| compound | symmetry | theory | result | measured |
|---|---|---|---|---|
| gersdorffite (nickel arsenide sulfide) | P2_13, cubic | r2SCAN meta-GGA | real part of the dielectric function at 633 nm 5.9; dielectric loss factor ε″ at 633 nm wavelength 15 | - |
| SrGeF | R-3m | r2SCAN meta-GGA | electron effective mass m* 0.10 mₑ | - |
| triclinic C10H18N8O14U | P-1, triclinic | r2SCAN+rVV10 | rigidity modulus 5.0 GPa; tensile modulus 13.5 GPa; Poisson's coefficient ν 0.34; theoretical density 2.32 g cm⁻³; hydrostatic bulk modulus 13.8 GPa; universal anisotropy index A^U 1.7 | - |
| orthorhombic MoCr5Ir6 | Immm, orthorhombic | r2SCAN meta-GGA | DOS at EF with SOC 0.90 per eV per atom | - |
| tetragonal Ti10CrSb5 | I422, tetragonal | r2SCAN meta-GGA | Ti 3d PDOS per atom integrated over occupied states 3.0; DOS-weighted average of E − EF over occupied Ti 3d states -1.45 eV; Cr 3d PDOS per atom integrated over occupied states 5.1; DOS-weighted average of E − EF over occupied Cr 3d states -1.95 eV; Sb 5s PDOS per atom integrated over occupied states 1.5; DOS-weighted average of E − EF over occupied Sb 5s states -10.48 eV | - |
| orthorhombic La2Au2Si3 | Cmcm, orthorhombic | r2SCAN meta-GGA | ε″ (interband, 3 eV) 14; ε″ (interband, 5 eV) 8.4 | - |
| MgNiIr4Ga2 | P4/mmm | r2SCAN meta-GGA | rigidity modulus 114 GPa; tensile modulus 295 GPa; Poisson's coefficient ν 0.29; theoretical density 15.1 g cm⁻³; hydrostatic bulk modulus 232 GPa; universal anisotropy index A^U 0.27 | - |
| C12H28N4O2P2 | P-1 | r2SCAN+rVV10 | C44 7.4 GPa; C55 5.6 GPa; C66 5.9 GPa; C14 -0.2 GPa; C15 1.9 GPa; C16 2.5 GPa | - |
| Ca5N2S2 | C2/m | r2SCAN meta-GGA | mean Bader atomic volume of calcium 13.9 Å^3; mean Bader atomic volume of nitrogen 24.2 Å^3; mean Bader atomic volume of sulfur 33.9 Å^3 | - |
| Li8AuCd3 | Cm | r2SCAN meta-GGA | resistivity × MFP, worst axis 14.8 ×10⁻¹⁶ Ω m² | - |
| cubic KRaGdWO6 | F-43m, cubic | r2SCAN meta-GGA | total magnetic moment per atom 0.70 μB per atom | - |
| RbCoF3 | Pm-3m | r2SCAN+U | bulk/shear modulus ratio 1.96; longitudinal acoustic velocity 5.35 km s⁻¹; transverse speed of sound 2.95 km s⁻¹; Debye-averaged speed of sound 3.28 km s⁻¹; Debye temperature 405 K; κ_min 1.1 W/(m·K) | longitudinal speed of sound = 5.286 km/s (perovskite (cubic), 295 K, Hill average from single-crystal constants, ultrasonic pulse), transverse speed of sound = 2.888 km/s (cubic perovskite, 295 K, Hill average of single-crystal elastic constants, ultrasonic pulse), Debye temperature = 397.3 K (perovskite (cubic), 295 K, from elastic constants, from room-temperature elastic constants, Hill average) |
| cubic Ra2PmSbO6 | Fm-3m, cubic | r2SCAN meta-GGA | E_f -2.82 eV atom⁻¹ | - |
| orthorhombic AgAl2 | Pmmn, orthorhombic | r2SCAN meta-GGA | reflectance at 450 nm 78 %; reflectance at 550 nm 76 %; reflectance at 633 nm 80 %; reflectance at 650 nm 81 % | - |
| Rb2AgAmBr6 | C2/m | r2SCAN+rVV10 | μ0M 0.20 T | - |
| orthorhombic SrNi2Sn | Pmma, orthorhombic | r2SCAN meta-GGA | shortest Ni–Ni bond length 2.51 Å; Ni–Sn nearest-neighbor distance 2.56 Å; Sr–Ni nearest-neighbor distance 2.89 Å | - |